DFT results

Lu$_{Nb}$ in L12 NbRu$_{3}$ (1 in 8) was studied in r²SCAN, where its average DOS within approximately ±0.4 eV of the Fermi level equals 1.106 states/eV per atom. Within r²SCAN+SOC, Ge$_{Pt}^{×}$ in IrPtGe [No. 216] (24-atom cell) is found to have an average DOS within approximately ±0.4 eV of the Fermi level of 0.271 states/eV per atom. Within PBEsol, V$_{Au}^{×}$ (site 2 of 3) in Ba$_{3}$Au$_{4}$ [No. 148] (28-atom cell) is found to have an average DOS within approximately ±0.4 eV of the Fermi level of 0.588 states/eV per atom. V$_{P}^{×}$ in Y$_{2}$PTe [No. 166] (28-atom cell) was studied in PBEsol, where its average DOS within approximately ±0.4 eV of the Fermi level equals 0.382 states/eV per atom. V5Mo [P-3m1] was studied in LDA, where its average DOS within approximately ±0.4 eV of the Fermi level equals 1.408 states/eV per atom. V$_{Al}^{×}$ in MgSc$_{2}$Ru$_{4}$Al [No. 123] (32-atom cell) was studied in MS1, where its average DOS within approximately ±0.4 eV of the Fermi level equals 0.713 states/eV per atom. Ca$_{Sn}$ in RuSn$_{2}$ [No. 140] (1 in 16) was studied in PBEsol, where its average DOS within approximately ±0.4 eV of the Fermi level equals 0.678 states/eV per atom. Within r²SCAN, a neutral Ta-on-Ge antisite in Ta4AlGe [I422] (24-atom cell) is found to have an average DOS within approximately ±0.4 eV of the Fermi level of 0.661 states/eV per atom. Mg$_{In}^{×}$ (next to 3 Ca and 6 Mg) in CaMgIn [No. 157] (27-atom cell) was studied in LDA, where its average DOS within approximately ±0.4 eV of the Fermi level equals 0.590 states/eV per atom. Within r²SCAN, In$_{Ag}$ (next to 8 Ag and 4 Au) in Au$_{2}$Ag$_{3}$ [No. 139] (1 in 15) is found to have an average DOS within approximately ±0.4 eV of the Fermi level of 0.251 states/eV per atom. Within r²SCAN-L, Sc$_{2}$ZrCo$_{3}$ [No. 123] is found to have an average DOS within approximately ±0.4 eV of the Fermi level of 0.452 states/eV per atom, a spin polarization P close to the Fermi level of 40.06 % and a largest on-site spin moment of 0.986 μB. V$_{Fe}^{×}$ (site 1 of 5) in Fe$_{7}$Co [No. 47] (32-atom cell) was studied in vdW-DF2, where its average DOS within approximately ±0.4 eV of the Fermi level equals 1.018 states/eV per atom, its spin polarization P close to the Fermi level equals 4.76 % and its largest on-site spin moment equals 2.553 μB. Within HSE06+D3(BJ), NbMo3S4Se4 [P-6m2] is found to have an average DOS within approximately ±0.4 eV of the Fermi level of 0.173 states/eV per atom. Sr2Mn4SiGe3 [Amm2] was studied in optB86b-vdW, where its average DOS within approximately ±0.4 eV of the Fermi level equals 0.839 states/eV per atom and its spin polarization P close to the Fermi level equals -15.77 %. Within r²SCAN, In$_{5}$N$_{2}$PAs$_{2}$ [No. 8] is found to have an average DOS within approximately ±0.4 eV of the Fermi level of 0.033 states/eV per atom. Within LDA, Pb substituting for Mg (4-fold site) in Mg2Ge [P31m] (1 in 18) is found to have an average DOS within approximately ±0.4 eV of the Fermi level of 0.288 states/eV per atom.